Relaxed structures from a DFT study of Pd on Ga's site in InGaAs2 (P-4m2)

They can include metastable forms and reference structures, such as a clean host or a free molecule. Learned potentials proposed many of the starting structures, and made any amorphous part.

The perfect supercell (204 As, 102 Ga and 102 In atoms), relaxed in HSE06:
408
Lattice="-20.7649 12.459 0 12.459 20.7649 0 -4.153 16.612 -17.7673" pbc="T T T"
As -8.306 18.688 -16.173
As -4.153 18.688 -16.173
As -16.612 22.841 -16.173
As -12.459 22.841 -16.173
As -8.306 22.841 -16.173
As -4.153 22.841 -16.173
As 0 22.841 -16.173
As -20.765 26.994 -16.173
As -16.612 26.994 -16.173
As -12.459 26.994 -16.173
As -8.306 26.994 -16.173
As -4.153 26.994 -16.173
As 0 26.994 -16.173
As -20.765 31.147 -16.173
As -16.612 31.147 -16.173
As -12.459 31.147 -16.173
As -8.306 31.147 -16.173
As -4.153 31.147 -16.173
As 0 31.147 -16.173
As 4.153 31.147 -16.173
As -16.612 35.3 -16.173
As -12.459 35.3 -16.173
As -8.306 35.3 -16.173
As -4.153 35.3 -16.173
As 0 35.3 -16.173
As 4.153 35.3 -16.173
As 8.306 35.3 -16.173
As -16.612 39.453 -16.173
As -12.459 39.453 -16.173
As -8.306 39.453 -16.173
As -4.153 39.453 -16.173
As 0 39.453 -16.173
As -12.459 43.606 -16.173
As -8.306 43.606 -16.173
Ga -10.383 18.689 -14.806
Ga -6.23 18.689 -14.806
Ga -2.077 18.689 -14.806
Ga -14.536 22.842 -14.806
Ga -10.383 22.842 -14.806
Ga -6.23 22.842 -14.806
Ga -2.077 22.842 -14.806
Ga -22.842 26.995 -14.806
Ga -18.689 26.995 -14.806
Ga -14.536 26.995 -14.806
Ga -10.383 26.995 -14.806
Ga -6.23 26.995 -14.806
Ga -2.077 26.995 -14.806
Ga 2.076 26.995 -14.806
Ga -18.689 31.148 -14.806
Ga -14.536 31.148 -14.806
Ga -10.383 31.148 -14.806
Ga -6.23 31.148 -14.806
Ga -2.077 31.148 -14.806
Ga 2.076 31.148 -14.806
Ga 6.229 31.148 -14.806
Ga -18.689 35.301 -14.806
Ga -14.536 35.301 -14.806
Ga -10.383 35.301 -14.806
Ga -6.23 35.301 -14.806
Ga -2.077 35.301 -14.806
Ga 2.076 35.301 -14.806
Ga 6.229 35.301 -14.806
Ga -14.536 39.454 -14.806
Ga -10.383 39.454 -14.806
Ga -6.23 39.454 -14.806
Ga -2.077 39.454 -14.806
Ga -10.383 43.607 -14.806
Ga -6.23 43.607 -14.806
As -6.229 16.612 -13.439
As -2.076 16.612 -13.439
As -14.535 20.765 -13.439
As -10.382 20.765 -13.439
As -6.229 20.765 -13.439
As -2.076 20.765 -13.439
As -22.841 24.918 -13.439
As -18.688 24.918 -13.439
As -14.535 24.918 -13.439
As -10.382 24.918 -13.439
As -6.229 24.918 -13.439
As -2.076 24.918 -13.439
As 2.077 24.918 -13.439
As -18.688 29.071 -13.439
As -14.535 29.071 -13.439
As -10.382 29.071 -13.439
As -6.229 29.071 -13.439
As -2.076 29.071 -13.439
As 2.077 29.071 -13.439
As 6.23 29.071 -13.439
As -18.688 33.224 -13.439
As -14.535 33.224 -13.439
As -10.382 33.224 -13.439
As -6.229 33.224 -13.439
As -2.076 33.224 -13.439
As 2.077 33.224 -13.439
As 6.23 33.224 -13.439
As -14.535 37.377 -13.439
As -10.382 37.377 -13.439
As -6.229 37.377 -13.439
As -2.076 37.377 -13.439
As 2.077 37.377 -13.439
As -10.382 41.53 -13.439
As -6.229 41.53 -13.439
In -4.153 12.459 -11.845
In -8.306 16.612 -11.845
In -4.153 16.612 -11.845
In 0 16.612 -11.845
In -16.612 20.765 -11.845
In -12.459 20.765 -11.845
In -8.306 20.765 -11.845
In -4.153 20.765 -11.845
In 0 20.765 -11.845
In -20.765 24.918 -11.845
In -16.612 24.918 -11.845
In -12.459 24.918 -11.845
In -8.306 24.918 -11.845
In -4.153 24.918 -11.845
In 0 24.918 -11.845
In 4.153 24.918 -11.845
In -16.612 29.071 -11.845
In -12.459 29.071 -11.845
In -8.306 29.071 -11.845
In -4.153 29.071 -11.845
In 0 29.071 -11.845
In 4.153 29.071 -11.845
In -16.612 33.224 -11.845
In -12.459 33.224 -11.845
In -8.306 33.224 -11.845
In -4.153 33.224 -11.845
In 0 33.224 -11.845
In 4.153 33.224 -11.845
In -12.459 37.377 -11.845
In -8.306 37.377 -11.845
In -4.153 37.377 -11.845
In 0 37.377 -11.845
In -12.459 41.53 -11.845
In -8.306 41.53 -11.845
As -8.306 14.535 -10.251
As -4.153 14.535 -10.251
As 0 14.535 -10.251
As -16.612 18.688 -10.251
As -12.459 18.688 -10.251
As -8.306 18.688 -10.251
As -4.153 18.688 -10.251
As 0 18.688 -10.251
As -20.765 22.841 -10.251
As -16.612 22.841 -10.251
As -12.459 22.841 -10.251
As -8.306 22.841 -10.251
As -4.153 22.841 -10.251
As 0 22.841 -10.251
As 4.153 22.841 -10.251
As -16.612 26.994 -10.251
As -12.459 26.994 -10.251
As -8.306 26.994 -10.251
As -4.153 26.994 -10.251
As 0 26.994 -10.251
As 4.153 26.994 -10.251
As -16.612 31.147 -10.251
As -12.459 31.147 -10.251
As -8.306 31.147 -10.251
As -4.153 31.147 -10.251
As 0 31.147 -10.251
As 4.153 31.147 -10.251
As 8.306 31.147 -10.251
As -12.459 35.3 -10.251
As -8.306 35.3 -10.251
As -4.153 35.3 -10.251
As 0 35.3 -10.251
As -12.459 39.453 -10.251
As -8.306 39.453 -10.251
Ga -2.077 10.383 -8.884
Ga -10.383 14.536 -8.884
Ga -6.23 14.536 -8.884
Ga -2.077 14.536 -8.884
Ga -18.689 18.689 -8.884
Ga -14.536 18.689 -8.884
Ga -10.383 18.689 -8.884
Ga -6.23 18.689 -8.884
Ga -2.077 18.689 -8.884
Ga 2.076 18.689 -8.884
Ga -18.689 22.842 -8.884
Ga -14.536 22.842 -8.884
Ga -10.383 22.842 -8.884
Ga -6.23 22.842 -8.884
Ga -2.077 22.842 -8.884
Ga 2.076 22.842 -8.884
Ga 6.229 22.842 -8.884
Ga -18.689 26.995 -8.884
Ga -14.536 26.995 -8.884
Ga -10.383 26.995 -8.884
Ga -6.23 26.995 -8.884
Ga -2.077 26.995 -8.884
Ga 2.076 26.995 -8.884
Ga 6.229 26.995 -8.884
Ga -14.536 31.148 -8.884
Ga -10.383 31.148 -8.884
Ga -6.23 31.148 -8.884
Ga -2.077 31.148 -8.884
Ga 2.076 31.148 -8.884
Ga 6.229 31.148 -8.884
Ga -10.383 35.301 -8.884
Ga -6.23 35.301 -8.884
Ga -2.077 35.301 -8.884
Ga -10.383 39.454 -8.884
As -2.076 8.306 -7.517
As -10.382 12.459 -7.517
As -6.229 12.459 -7.517
As -2.076 12.459 -7.517
As -14.535 16.612 -7.517
As -10.382 16.612 -7.517
As -6.229 16.612 -7.517
As -2.076 16.612 -7.517
As 2.077 16.612 -7.517
As -18.688 20.765 -7.517
As -14.535 20.765 -7.517
As -10.382 20.765 -7.517
As -6.229 20.765 -7.517
As -2.076 20.765 -7.517
As 2.077 20.765 -7.517
As 6.23 20.765 -7.517
As -18.688 24.918 -7.517
As -14.535 24.918 -7.517
As -10.382 24.918 -7.517
As -6.229 24.918 -7.517
As -2.076 24.918 -7.517
As 2.077 24.918 -7.517
As 6.23 24.918 -7.517
As -14.535 29.071 -7.517
As -10.382 29.071 -7.517
As -6.229 29.071 -7.517
As -2.076 29.071 -7.517
As 2.077 29.071 -7.517
As 6.23 29.071 -7.517
As -10.382 33.224 -7.517
As -6.229 33.224 -7.517
As -2.076 33.224 -7.517
As -10.382 37.377 -7.517
As -6.229 37.377 -7.517
In -4.153 8.306 -5.922
In 0 8.306 -5.922
In -12.459 12.459 -5.922
In -8.306 12.459 -5.922
In -4.153 12.459 -5.922
In 0 12.459 -5.922
In -16.612 16.612 -5.922
In -12.459 16.612 -5.922
In -8.306 16.612 -5.922
In -4.153 16.612 -5.922
In 0 16.612 -5.922
In 4.153 16.612 -5.922
In -16.612 20.765 -5.922
In -12.459 20.765 -5.922
In -8.306 20.765 -5.922
In -4.153 20.765 -5.922
In 0 20.765 -5.922
In 4.153 20.765 -5.922
In -16.612 24.918 -5.922
In -12.459 24.918 -5.922
In -8.306 24.918 -5.922
In -4.153 24.918 -5.922
In 0 24.918 -5.922
In 4.153 24.918 -5.922
In 8.306 24.918 -5.922
In -12.459 29.071 -5.922
In -8.306 29.071 -5.922
In -4.153 29.071 -5.922
In 0 29.071 -5.922
In 4.153 29.071 -5.922
In -12.459 33.224 -5.922
In -8.306 33.224 -5.922
In -4.153 33.224 -5.922
In -8.306 37.377 -5.922
As -4.153 6.229 -4.328
As 0 6.229 -4.328
As -8.306 10.382 -4.328
As -4.153 10.382 -4.328
As 0 10.382 -4.328
As -16.612 14.535 -4.328
As -12.459 14.535 -4.328
As -8.306 14.535 -4.328
As -4.153 14.535 -4.328
As 0 14.535 -4.328
As 4.153 14.535 -4.328
As -16.612 18.688 -4.328
As -12.459 18.688 -4.328
As -8.306 18.688 -4.328
As -4.153 18.688 -4.328
As 0 18.688 -4.328
As 4.153 18.688 -4.328
As -16.612 22.841 -4.328
As -12.459 22.841 -4.328
As -8.306 22.841 -4.328
As -4.153 22.841 -4.328
As 0 22.841 -4.328
As 4.153 22.841 -4.328
As 8.306 22.841 -4.328
As -12.459 26.994 -4.328
As -8.306 26.994 -4.328
As -4.153 26.994 -4.328
As 0 26.994 -4.328
As 4.153 26.994 -4.328
As -12.459 31.147 -4.328
As -8.306 31.147 -4.328
As -4.153 31.147 -4.328
As 0 31.147 -4.328
As -8.306 35.3 -4.328
Ga -6.23 6.23 -2.961
Ga -2.077 6.23 -2.961
Ga -10.383 10.383 -2.961
Ga -6.23 10.383 -2.961
Ga -2.077 10.383 -2.961
Ga 2.076 10.383 -2.961
Ga -18.689 14.536 -2.961
Ga -14.536 14.536 -2.961
Ga -10.383 14.536 -2.961
Ga -6.23 14.536 -2.961
Ga -2.077 14.536 -2.961
Ga 2.076 14.536 -2.961
Ga 6.229 14.536 -2.961
Ga -18.689 18.689 -2.961
Ga -14.536 18.689 -2.961
Ga -10.383 18.689 -2.961
Ga -6.23 18.689 -2.961
Ga -2.077 18.689 -2.961
Ga 2.076 18.689 -2.961
Ga 6.229 18.689 -2.961
Ga -14.536 22.842 -2.961
Ga -10.383 22.842 -2.961
Ga -6.23 22.842 -2.961
Ga -2.077 22.842 -2.961
Ga 2.076 22.842 -2.961
Ga 6.229 22.842 -2.961
Ga 10.382 22.842 -2.961
Ga -10.383 26.995 -2.961
Ga -6.23 26.995 -2.961
Ga -2.077 26.995 -2.961
Ga 2.076 26.995 -2.961
Ga -10.383 31.148 -2.961
Ga -6.23 31.148 -2.961
Ga -2.077 31.148 -2.961
As -2.076 4.153 -1.594
As -10.382 8.306 -1.594
As -6.229 8.306 -1.594
As -2.076 8.306 -1.594
As 2.077 8.306 -1.594
As -14.535 12.459 -1.594
As -10.382 12.459 -1.594
As -6.229 12.459 -1.594
As -2.076 12.459 -1.594
As 2.077 12.459 -1.594
As -18.688 16.612 -1.594
As -14.535 16.612 -1.594
As -10.382 16.612 -1.594
As -6.229 16.612 -1.594
As -2.076 16.612 -1.594
As 2.077 16.612 -1.594
As 6.23 16.612 -1.594
As -14.535 20.765 -1.594
As -10.382 20.765 -1.594
As -6.229 20.765 -1.594
As -2.076 20.765 -1.594
As 2.077 20.765 -1.594
As 6.23 20.765 -1.594
As 10.383 20.765 -1.594
As -14.535 24.918 -1.594
As -10.382 24.918 -1.594
As -6.229 24.918 -1.594
As -2.076 24.918 -1.594
As 2.077 24.918 -1.594
As 6.23 24.918 -1.594
As -10.382 29.071 -1.594
As -6.229 29.071 -1.594
As -2.076 29.071 -1.594
As -6.229 33.224 -1.594
In 0 0 0
In -4.153 4.153 0
In 0 4.153 0
In -12.459 8.306 0
In -8.306 8.306 0
In -4.153 8.306 0
In 0 8.306 0
In 4.153 8.306 0
In -16.612 12.459 0
In -12.459 12.459 0
In -8.306 12.459 0
In -4.153 12.459 0
In 0 12.459 0
In 4.153 12.459 0
In -16.612 16.612 0
In -12.459 16.612 0
In -8.306 16.612 0
In -4.153 16.612 0
In 0 16.612 0
In 4.153 16.612 0
In 8.306 16.612 0
In -12.459 20.765 0
In -8.306 20.765 0
In -4.153 20.765 0
In 0 20.765 0
In 4.153 20.765 0
In 8.306 20.765 0
In -12.459 24.918 0
In -8.306 24.918 0
In -4.153 24.918 0
In 0 24.918 0
In 4.153 24.918 0
In -8.306 29.071 0
In -4.153 29.071 0

A periodic cell (108 As, 53 Ga, 54 In and 1 Pd atoms, net moment 1 μB), relaxed in HSE06:
216
Lattice="12.459 -12.459 0 12.459 12.459 0 0 0 17.7673" pbc="T T T"
In 8.31 -8.301 -0.001
In 8.302 4.158 -0.001
In 12.476 -12.429 0.081
In 12.484 -8.331 0.089
In 4.135 0.029 0.081
In 4.128 4.128 0.089
As 8.303 -6.224 1.59
As 12.457 -6.191 1.595
As 16.614 -6.191 1.595
As 4.159 -2.114 1.585
As 8.309 -2.078 1.589
As 12.458 -2.065 1.588
As 16.613 -2.065 1.588
As 20.762 -2.078 1.589
As 8.319 2.079 1.588
As 12.46 2.078 1.59
As 16.611 2.078 1.59
As 20.752 2.079 1.588
As 8.308 6.235 1.59
As 12.458 6.221 1.587
As 16.613 6.221 1.587
As 12.453 10.345 1.585
As 12.498 -10.387 1.742
As 4.114 2.072 1.742
Ga 14.535 10.219 2.933
Ga 10.38 -6.221 2.957
Ga 18.691 -6.221 2.957
Ga 14.535 -6.078 2.958
Ga 6.232 -2.092 2.955
Ga 10.384 -2.076 2.958
Ga 18.687 -2.076 2.958
Ga 14.535 -2.027 2.954
Ga 6.26 2.073 2.978
Ga 10.389 2.073 2.966
Ga 14.535 2.074 2.961
Ga 18.681 2.073 2.966
Ga 22.811 2.073 2.978
Ga 10.384 6.223 2.956
Ga 14.535 6.176 2.95
Ga 18.687 6.223 2.956
Ga 10.38 10.367 2.955
Pd 2.076 2.068 3.184
As 14.535 -8.175 4.185
As 2.076 -0.141 4.162
As 10.37 -8.298 4.325
As 6.233 -4.163 4.329
As 10.38 -4.148 4.33
As 14.535 -4.056 4.349
As 18.691 -4.148 4.33
As 6.245 -0.014 4.323
As 10.382 -0.002 4.33
As 14.535 0.022 4.336
As 18.689 -0.002 4.33
As 22.826 -0.014 4.323
As 14.535 4.13 4.335
As 6.242 4.161 4.325
As 10.381 4.151 4.329
As 18.689 4.151 4.329
As 14.535 8.21 4.346
As 10.379 8.296 4.329
In 0.036 -0.004 5.844
In 4.117 -0.004 5.844
In 8.305 -8.297 5.929
In 12.495 -8.286 5.852
In 16.576 -8.286 5.852
In 8.306 -4.152 5.925
In 12.452 -4.138 5.929
In 16.618 -4.138 5.929
In 8.309 -0.005 5.93
In 12.456 0.004 5.927
In 16.615 0.004 5.927
In 20.762 -0.005 5.93
In 8.307 4.162 5.929
In 12.455 4.153 5.926
In 16.615 4.153 5.926
In 8.305 8.307 5.925
In 12.452 8.295 5.924
In 16.619 8.295 5.924
As 12.481 -10.379 7.446
As 4.13 2.08 7.446
As 8.307 -6.224 7.525
As 12.466 -6.233 7.498
As 16.605 -6.232 7.498
As 4.142 -2.066 7.49
As 8.306 -2.078 7.524
As 12.455 -2.068 7.528
As 16.616 -2.068 7.528
As 20.765 -2.078 7.524
As 8.301 2.079 7.512
As 12.454 2.079 7.522
As 16.617 2.079 7.522
As 20.77 2.079 7.512
As 8.305 6.235 7.525
As 12.455 6.226 7.527
As 16.616 6.226 7.527
As 12.47 10.393 7.49
Ga 10.409 -10.384 8.845
Ga 2.076 2.074 8.844
Ga 6.203 2.075 8.845
Ga 6.232 -6.23 8.893
Ga 10.393 -6.235 8.877
Ga 14.535 -6.232 8.872
Ga 18.678 -6.235 8.877
Ga 2.076 -2.075 8.871
Ga 6.219 -2.069 8.873
Ga 10.38 -2.079 8.895
Ga 14.535 -2.079 8.889
Ga 18.69 -2.079 8.895
Ga 10.375 2.075 8.886
Ga 14.535 2.075 8.885
Ga 18.696 2.075 8.886
Ga 10.379 6.229 8.893
Ga 14.535 6.228 8.888
Ga 10.392 10.39 8.873
As 10.4 -8.317 10.235
As 14.535 -8.316 10.232
As 2.076 0.007 10.233
As 6.212 0.01 10.236
As 22.859 0.01 10.236
As 6.212 4.142 10.235
As 14.535 8.311 10.249
As 10.385 -4.16 10.255
As 14.535 -4.16 10.251
As 18.686 -4.16 10.255
As 6.223 -4.146 10.252
As 10.373 0.002 10.257
As 14.535 0 10.253
As 18.697 0.002 10.257
As 10.373 4.15 10.257
As 18.697 4.15 10.257
As 14.535 4.151 10.253
As 10.389 8.313 10.252
In 8.326 -8.312 11.837
In 12.469 -8.313 11.842
In 16.601 -8.313 11.842
In 8.305 -4.15 11.849
In 0.01 0.01 11.843
In 4.143 0.01 11.843
In 8.287 0.01 11.838
In 12.456 0.004 11.844
In 16.615 0.004 11.844
In 20.784 0.01 11.838
In 8.286 4.146 11.837
In 12.456 4.154 11.843
In 16.615 4.154 11.843
In 8.307 8.309 11.849
In 12.462 -4.158 11.85
In 16.609 -4.158 11.85
In 4.149 -4.142 11.85
In 12.463 8.317 11.85
As 8.324 -6.239 13.438
As 12.469 -6.239 13.444
As 16.602 -6.239 13.444
As 4.144 -2.063 13.445
As 8.29 -2.066 13.437
As 12.457 -2.074 13.435
As 16.614 -2.074 13.435
As 20.781 -2.066 13.437
As 8.286 2.078 13.446
As 12.455 2.079 13.439
As 16.616 2.079 13.439
As 20.785 2.078 13.446
As 8.288 6.22 13.438
As 12.456 6.232 13.434
As 16.614 6.232 13.434
As 12.468 10.396 13.445
As 12.469 -10.38 13.45
As 4.143 2.079 13.45
Ga 10.399 -10.385 14.827
Ga 6.239 -6.237 14.793
Ga 10.401 -6.243 14.819
Ga 14.535 -6.245 14.829
Ga 18.67 -6.243 14.819
Ga 2.076 -2.064 14.828
Ga 6.216 -2.066 14.816
Ga 10.374 -2.074 14.793
Ga 14.535 -2.078 14.801
Ga 18.697 -2.074 14.793
Ga 2.076 2.072 14.837
Ga 6.213 2.074 14.827
Ga 10.372 2.074 14.799
Ga 14.535 2.074 14.803
Ga 18.699 2.074 14.799
Ga 10.373 6.222 14.793
Ga 14.535 6.226 14.8
Ga 10.396 10.393 14.816
As 10.414 -8.317 16.212
As 14.535 -8.318 16.219
As 6.237 -4.16 16.157
As 14.535 -4.151 16.171
As 10.377 -4.149 16.16
As 18.694 -4.149 16.16
As 2.076 0.006 16.219
As 6.201 0.006 16.206
As 10.375 0 16.166
As 14.535 -0.001 16.17
As 18.695 0 16.166
As 22.869 0.006 16.206
As 6.198 4.142 16.212
As 10.375 4.15 16.166
As 14.535 4.151 16.169
As 18.696 4.15 16.166
As 10.375 8.299 16.157
As 14.535 8.3 16.168
In 12.448 8.288 17.746
In 16.623 8.288 17.746
In 8.306 -4.151 17.76
In 12.45 -4.136 17.751
In 16.621 -4.136 17.751
In 8.302 0 17.765
In 12.453 0.005 17.759
In 16.618 0.005 17.759
In 20.769 0 17.765
In 12.453 4.15 17.758
In 16.618 4.15 17.758
In 8.306 8.308 17.76
